Simulation summary

Compound	Theory	Optical dielectric constant ε∞ calculated with HSE06	experimental value
OZn	HSE06, on the structure from B3LYP	3.77	electronic permittivity 3.72